[HSE06] epsilon-FeSi [P213]: mean atomic volume = 10.5 Å3/atom
[GW (G0W0@r2SCAN)] C4H16Cl6N2Pt [Immm], -0.8% uniaxial strain along [100]: calculated minimum direct band gap = 5.044 eV
[r2SCAN] HfVO4 [P-421m]: formation enthalpy = -3.21 eV/atom
[GAM] LiNbRuSi [F-43m]: lowest Γ-point phonon frequency excluding acoustic modes (imaginary reported as negative) = 264.1 cm-1, direction-averaged optical dielectric constant = 25.21, n_avg (long-wavelength limit, mean over directions) = 5.021, optical birefringence (extraordinary minus ordinary) = 0.000